Computed values

Crystal; Symmetry; System; Theory; Remark; Result
o-hafnium dioxide; Pca2_1; Y-vacancy pair (Y_{Hf}–V_{O}), charge 0, spin 1/2, on the O site with 3 Hf at a mean 2.10 Å, about C1 symmetry, nucleus: O with 3 Hf at 2.07 to 2.16 Å and 1 Y at 3.01 Å, 4.76 Å from the atom with the most spin; PBEsol on HSE06 geometries; the electron may be partly the host's own; "a_iso(¹⁷O) -9.11 MHz; anisotropic part b of the ¹⁷O hyperfine interaction (A∥ = a_iso + 2b) -3.08 MHz; N↑ − N↓ in the atom's Voronoi cell 0.042 electrons"
TiI4 adsorbed on Al-terminated γ-TiAl(110) precovered with 8.8 H per nm²; -; 1.37 nm² cell; rev-vdW-DF2; "this method missed its lab check on clean surfaces; it binds differently on the clean surface"; change in E_ads with respect to the pristine surface (positive = less strongly bound) -1.63 eV